First-principles data

| Compound | Symmetry | System | Functional | Remark | Result |
|---|---|---|---|---|---|
| Ti3VC4 | Cmmm | - | r²SCAN | - | zero-point volume expansion 0.78 % of volume; equilibrium volume at 300 K 9.89 A^3/atom; theoretical density at a temperature of 300 K 5.09 g/cm³; B_static 276 GPa; bulk modulus of elasticity at 0 K 269 GPa; bulk modulus of elasticity at 300 K 267 GPa |
| KYCu2O4 | P4/mmm | at 300 K | r²SCAN | - | κ_L 9.1 W m⁻¹ K⁻¹; monoisotopic lattice thermal conductivity 9.2 W m⁻¹ K⁻¹; lattice thermal conductivity κ_L for 100 nm grains 6.2 W m⁻¹ K⁻¹; phonon thermal diffusivity D_ph 3.4 mm²/s; C_V per unit volume 2.67 MJ/(m³ K); heat-capacity-weighted anharmonic phonon linewidth as a percentage of frequency 2.5 |
| Hf2ZrGeO8 | I-42m | - | r²SCAN | - | ordinary refractive index 2.171; refractive index for light polarized along the c axis 2.099 |
| langasite-type Sr3Ga3TaSi2O14 | - | - | r²SCAN | signs depend on the cell's orientation | piezoelectric charge constant (d11) -4.3 pC/N; piezoelectric charge constant (d14) -0.9 pC/N |
| MgAu2Ga | P63/mmc | - | PBEsol with spin–orbit coupling | - | unscreened plasma frequency 6.1 eV; root-mean-square Fermi velocity 1.07 ×10⁶ m/s; DOS at E_F summed over both spin channels 0.22 per eV per atom; λ_e-ph 0.29; transport EPC parameter 0.30; phonon energy at which the cumulative transport electron-phonon coupling reaches half its total 8.7 meV |
| BiCoIrO6 | P42nm | - | r²SCAN+U | - | root-mean-square displacement of oxygen along the c axis at 298 K 0.068 Å; 298 K rms displacement ⟨u_⊥c²⟩^(1/2) of oxygen atoms 0.088 Å |
| CaHf(AsO4)2 | I-4m2 | at 600 K | r²SCAN | - | lattice thermal conductivity along the a axis within a single 100 nm grain 2.8 W m⁻¹ K⁻¹; b-axis lattice thermal conductivity of a single 100 nm grain 2.8 W m⁻¹ K⁻¹; grain-interior phonon thermal conductivity parallel to c at 100 nm grain size 3.6 W m⁻¹ K⁻¹ |
| stannite-type Cu2ZnGeTe4 | - | - | r²SCAN+rVV10 | - | average phonon frequency ⟨ω⟩ 132 cm⁻¹; Debye temperature from the mean phonon frequency 252 K; maximum phonon gap width Δω_max 18 cm⁻¹; zero-point vibrational energy 24.5 meV per atom; specific isochoric heat capacity c_v at T = 298 K 0.247 J/g·K |
| CaBe2Ge2-type SrPd2Sb2 | - | - | r²SCAN | - | highest phonon frequency ω_max 181 cm⁻¹ |
| CuZnF4 | C2/c | - | r²SCAN | without LO-TO splitting | ω_max(Γ) 533 cm⁻¹ |
| Na2HPO3·5H2O | Pmn21 | - | r²SCAN+rVV10 | - | highest phonon frequency ω_max 3608 cm⁻¹; highest zone-center longitudinal optical phonon frequency 3604 cm⁻¹; average phonon frequency ⟨ω⟩ 1030 cm⁻¹; Debye temperature from the mean phonon frequency 1976 K; maximum phonon gap width Δω_max 974 cm⁻¹; zero-point vibrational energy 191.6 meV per atom |
| CuZnV2O7 | C2 | - | r²SCAN and HSE06 | - | optical dielectric constant 3.96; ε_0 − ε_∞ 4.76; n 1.99; birefringence δ 0.127; sub-bandgap reflectance 0.110; electronic polarizability α_e 17.2 Å³ per formula unit |
| Nb2Ir2GaSb | I-42d | - | r²SCAN | - | highest electromechanical coupling k² in the thickness-shear mode 1.2 %; maximum effective transverse piezoelectric coefficient e_31,f 0.60 C m⁻²; maximum thin-film energy harvesting figure of merit 1.4 GPa |
| Tl2V8O21 | C2/m | - | r²SCAN | has imaginary modes; without LO-TO splitting | ω_max(Γ) 1066 cm⁻¹ |
| Zn2TaN3 | Cmc21 | p-type carriers | r²SCAN with spin–orbit coupling | - | thermoelectric power (TEP) at 900 K with doping of 1e+18 per cubic centimetre 769 μV K⁻¹; thermoelectric power (TEP) at 900 K with doping of 1e+19 per cubic centimetre 571 μV K⁻¹; thermoelectric power (TEP) at 900 K with doping of 1e+20 per cubic centimetre 373 μV K⁻¹; thermoelectric power (TEP) at 900 K with doping of 1e+21 per cubic centimetre 186 μV K⁻¹ |
| Mg2NiCr3S8 | R-3m | - | r²SCAN | - | root-mean-square displacement of Mg along one axis at 0 K 0.057 Å; root-mean-square displacement of Ni along one axis at 0 K 0.041 Å; root-mean-square displacement of Cr along one axis at 0 K 0.042 Å; root-mean-square displacement of S along one axis at 0 K 0.051 Å |